{"formula": "CsAuTe", "sg": "Pmma", "xc": "a fit to the RPA's screening (on r2SCAN's bands)", "screening wave vector [Å⁻¹]": 1.13}
{"formula": "MgIn2Se2S2", "sg": "R-3m", "xc": "a fit to the RPA's screening (on r2SCAN's bands)", "screening wave vector [Å⁻¹]": 1.19}
{"formula": "CaV₂O₆", "sg": "#12", "xc": "a fit to the RPA's screening (on r2SCAN's bands)", "screening wave vector [Å⁻¹]": 1.33}
{"formula": "Cd₂Zn₂TeSe₃", "sg": "#5", "xc": "a fit to the RPA's screening (on r2SCAN's bands)", "screening wave vector [Å⁻¹]": 1.19}
{"formula": "CaZnSi₂O₆ clinopyroxene", "xc": "a fit to the RPA's screening (on r2SCAN's bands)", "screening wave vector [Å⁻¹]": 1.45}
{"formula": "Mg2TeO5", "sg": "Cmcm", "xc": "a fit to the RPA's screening (on r2SCAN's bands)", "screening wave vector [Å⁻¹]": 1.37}
{"formula": "RbErS₂", "sg": "#166", "xc": "a fit to the RPA's screening (on r2SCAN's bands)", "screening wave vector [Å⁻¹]": 1.25}
{"formula": "PtSi₃P₂", "sg": "#1", "xc": "a fit to the RPA's screening (on r2SCAN's bands)", "screening wave vector [Å⁻¹]": 1.32}
{"formula": "Rb₄HgS₃", "sg": "#9", "xc": "a fit to the RPA's screening (on r2SCAN's bands)", "screening wave vector [Å⁻¹]": 1.13}
{"formula": "Lu4Zr3O12", "sg": "P-1", "xc": "a fit to the RPA's screening (on r2SCAN's bands)", "screening wave vector [Å⁻¹]": 1.45}
{"formula": "KGeON", "sg": "#29", "xc": "a fit to the RPA's screening (on r2SCAN's bands)", "screening wave vector [Å⁻¹]": 1.35}
{"formula": "SrZn₂P₂", "sg": "#164", "xc": "a fit to the RPA's screening (on r2SCAN's bands)", "screening wave vector [Å⁻¹]": 1.25}
{"formula": "AgAl₃As₂Te₂", "sg": "#115", "xc": "a fit to the RPA's screening (on r2SCAN's bands)", "screening wave vector [Å⁻¹]": 1.17}
{"formula": "chalcopyrite CdSiAs₂", "xc": "a fit to the RPA's screening (on r2SCAN's bands)", "screening wave vector [Å⁻¹]": 1.20}
{"formula": "Cd₃ZnTe₄", "sg": "#121", "xc": "a fit to the RPA's screening (on r2SCAN's bands)", "screening wave vector [Å⁻¹]": 1.15}
{"formula": "BCl3", "sg": "P63/m", "xc": "a fit to the RPA's screening (on r2SCAN's bands)", "screening wave vector [Å⁻¹]": 1.28}